Calculated properties

monoclinic hafnia [P21/c], Ti_Hf–Si_Hf pair, charge -1, spin 1/2, about C1 symmetry, nucleus: O with 1 Ti at 2.01 Å and 2 Hf at 2.06 to 2.10 Å, 2.01 Å from the atom with the most spin
functional: HSE
l = 1 component of the spin population in the atom's PAW sphere: -0.003 electrons